DFT results

CCSD(T)//ωB97X-D3(BJ) predicts that the gas-phase ion-pair formation e⁻ + GeH2Cl2 → GeH2Cl⁺ + Cl⁻ + e⁻ (remark: not checked against measurements) has an E_th (thermochemical, 0 K) of 8.53 eV.
CCSD(T)//ωB97X-D3(BJ) predicts that the gas-phase electron-impact dissociative ionization e + CHI → CI⁺ + H + 2e (remark: a ground state's spin is unsure; spin-contaminated) has an E_th (thermochemical, 0 K) of 11.79 eV.
B2GP-PLYP-D3(BJ)//ωB97X-D3(BJ) gives the gas-phase dissociative electron attachment e⁻ + GaMe2(SiH3) → GaMe2 + SiH3⁻ (remark: not checked against measurements) an E_th (thermochemical, 0 K) of 1.70 eV.
B2GP-PLYP-D3(BJ)//ωB97X-D3(BJ) gives the gas-phase ion-pair formation e⁻ + YMe → Y⁺ + CH3⁻ + e⁻ (remark: not checked against measurements; a ground state's spin is unsure) an E_th (thermochemical, 0 K) of 9.02 eV.
r²SCAN-D4//ωB97X-D3(BJ) predicts that the gas-phase dissociative electron attachment e⁻ + HfCpMe3 → HfCpMe2 + CH3⁻ (remark: not checked against measurements) has an E_th (thermochemical, 0 K) of 3.30 eV.
CCSD(T)//ωB97X-D3(BJ) predicts that the gas-phase ion-pair formation e⁻ + SnHMe → SnH⁺ + CH3⁻ + e⁻ (remark: not checked against measurements) has an E_th (thermochemical, 0 K) of 9.55 eV.
r²SCAN-D4//ωB97X-D3(BJ) gives the gas-phase dissociative electron attachment e⁻ + AlH2(OEt) → AlH2⁻ + OEt (remark: not checked against measurements; a structure keeps a stray imaginary mode) an E_th (thermochemical, 0 K) of 3.70 eV.
CCSD(T)//ωB97X-D3(BJ) gives the gas-phase dissociative ionization e⁻ + SeH(vinyl) → Se(vinyl)⁺ (rearranged) + H + 2 e⁻ (remark: not checked against measurements; a ground state's spin is unsure) an E_th (thermochemical, 0 K) of 11.56 eV.
PBE0-D3(BJ)//ωB97X-D3(BJ) gives the gas-phase ion-pair formation e⁻ + B(OMe)2 → B(OMe)⁺ + OCH3⁻ + e⁻ (remark: not checked against measurements) an E_th (thermochemical, 0 K) of 11.17 eV.
ωB97M-V//ωB97X-D3(BJ) predicts that the gas-phase dissociative electron attachment e⁻ + InMe2Cl → InMeCl + CH3⁻ (remark: not checked against measurements) has an E_th (thermochemical, 0 K) of 2.65 eV.
CCSD(T)//ωB97X-D3(BJ) gives the gas-phase dissociative electron attachment e⁻ + GeOBr2 → GeBr2⁻ + O (remark: not checked against measurements) an E_th (thermochemical, 0 K) of 1.87 eV.
B2GP-PLYP-D3(BJ)//ωB97X-D3(BJ) gives the gas-phase ion-pair formation e⁻ + Ge(NHMe)(NEtMe) → Ge(NEtMe)⁻ + NHMe⁺ (rearranged) + e⁻ (remark: not checked against measurements; a ground state's spin is unsure) an E_th (thermochemical, 0 K) of 8.99 eV.
B2GP-PLYP-D3(BJ)//ωB97X-D3(BJ) gives the gas-phase dissociative electron attachment e⁻ + TiCpH3 → TiH3⁻ + Cp (remark: not checked against measurements) an E_th (thermochemical, 0 K) of 3.07 eV.
r²SCAN-D4//ωB97X-D3(BJ) predicts that the dipolar dissociation (DD) channel e⁻ + TiHF → H⁻ + [TiF]⁺ + e⁻ (gas phase) (remark: not checked against measurements) has an E_th (thermochemical, 0 K) of 9.20 eV.
r²SCAN-D4//ωB97X-D3(BJ) predicts that the gas-phase dissociative ionization e⁻ + GaMe(SH) → Ga(SH)⁺ + CH3 + 2 e⁻ (remark: not checked against measurements) has an E_th (thermochemical, 0 K) of 10.01 eV.
ωB97M-V//ωB97X-D3(BJ) gives neutral loss of OH on electron ionization of gaseous Rh(OH)2 (products: Rh(OH)⁺ + OH + 2 e⁻) (remark: not checked against measurements; a ground state's spin is unsure) an E_th (thermochemical, 0 K) of 11.64 eV.
ωB97M-V//ωB97X-D3(BJ) gives the gas-phase dissociative ionization e⁻ + AlMe3(NHMe2) → AlMe3 + HNMe2⁺ + 2 e⁻ (remark: not checked against measurements) an E_th (thermochemical, 0 K) of 9.36 eV.
r²SCAN-D4//ωB97X-D3(BJ) predicts that the gas-phase ion-pair formation e⁻ + ZnFI → ZnF⁺ + I⁻ + e⁻ (remark: not checked against measurements) has an E_th (thermochemical, 0 K) of 9.88 eV.
CCSD(T)//ωB97X-D3(BJ) gives the gas-phase dissociative ionization e⁻ + SiCpH2 → SiH2⁺ + Cp + 2 e⁻ (remark: not checked against measurements) an E_th (thermochemical, 0 K) of 11.15 eV.
r²SCAN-D4//ωB97X-D3(BJ) gives the gas-phase dissociative electron attachment e⁻ + CoOBr2 → CoBr2 + O⁻ (remark: not checked against measurements) an E_th (thermochemical, 0 K) of 1.48 eV.
r²SCAN-D4//ωB97X-D3(BJ) gives the gas-phase dissociative ionization e⁻ + MoCp2(OMe) → MoCp(OMe)⁺ + Cp + 2 e⁻ (remark: not checked against measurements) an E_th (thermochemical, 0 K) of 8.95 eV.
CCSD(T)//ωB97X-D3(BJ) gives the gas-phase dissociative ionization e⁻ + SiHClI2 → SiHI2 + Cl⁺ + 2 e⁻ (remark: not checked against measurements) an E_th (thermochemical, 0 K) of 17.34 eV.
r²SCAN-D4//ωB97X-D3(BJ) predicts that the gas-phase dissociative electron attachment e⁻ + MoCl3(OEt) → MoCl2(OEt) + Cl⁻ (remark: not checked against measurements) has an E_th (thermochemical, 0 K) of 0.04 eV.
CCSD(T)//ωB97X-D3(BJ) predicts that the electron-attachment-induced cleavage of vapor-phase VO2F into neutral VO2 and the atomic fluorine anion (remark: not checked against measurements; some of this molecule's thresholds have a large triples correction) has an E_th (thermochemical, 0 K) of 2.60 eV.
B2GP-PLYP-D3(BJ)//ωB97X-D3(BJ) predicts that gas-phase negative ion formation via e⁻ + AsH2I → AsH2⁻ + I (remark: not checked against measurements) has an E_th (thermochemical, 0 K) of 0.90 eV.
r²SCAN-D4//ωB97X-D3(BJ) gives the gas-phase electron-impact dissociative ionization Cu(PF3) + e⁻ → PF3⁺ + Cu + 2e⁻ (remark: not checked against measurements) an E_th (thermochemical, 0 K) of 11.70 eV.
ωB97M-V//ωB97X-D3(BJ) gives the gas-phase dissociative ionization e⁻ + SiCl2(NH3) → SiCl(NH3)⁺ + Cl + 2 e⁻ (remark: not checked against measurements) an E_th (thermochemical, 0 K) of 10.57 eV.
PBE0-D3(BJ)//ωB97X-D3(BJ) predicts that the electron-attachment-induced cleavage of vapor-phase SnCl2Br2 into neutral SnCl2Br and the atomic bromine anion (remark: not checked against measurements) has an E_th (thermochemical, 0 K) of -0.31 eV.
r²SCAN-D4//ωB97X-D3(BJ) gives the gas-phase dissociative electron attachment e⁻ + GeMe3(SiH3) → GeMe2(SiH3)⁻ + CH3 (remark: not checked against measurements) an E_th (thermochemical, 0 K) of 1.46 eV.
r²SCAN-D4//ωB97X-D3(BJ) predicts that the electron-attachment-induced cleavage of vapor-phase SiI2 into neutral SiI and the atomic iodine anion (remark: not checked against measurements) has an E_th (thermochemical, 0 K) of -0.16 eV.
CCSD(T)//ωB97X-D3(BJ) predicts that the gas-phase dissociative electron attachment e⁻ + CoBr3 → CoBr2⁻ + Br (remark: not checked against measurements; some of this molecule's thresholds have a large triples correction) has an E_th (thermochemical, 0 K) of -1.27 eV.
r²SCAN-D4//ωB97X-D3(BJ) predicts that the dipolar dissociation (DD) channel e⁻ + AsOCl3 → O⁻ + [AsCl3]⁺ + e⁻ (gas phase) (remark: not checked against measurements) has an E_th (thermochemical, 0 K) of 11.79 eV.